r²SCAN run on Bi3Al4Ni8Sb in No. 8 (remark: doubtful: it includes the strain energy of another functional's geometry) finished: mixing enthalpy with respect to Pmn21 Ni2AlBi and Pmn21 Ni2AlSb = 9.726 meV/atom